DFT results

1. monoclinic HfO2 (space group P21/c), Sr on Hf's site next to Ta on Hf's site, charge -2, spin 1/2, about C1 symmetry, nucleus: O with 1 Ta at 2.04 Å and 2 Hf at 2.06 to 2.12 Å, 2.04 Å from the atom with the most spin: DD-PBE0 on HSE06 geometries (remark: the sign means little, as η is near 1) ¹⁷O C_Q 1.76 MHz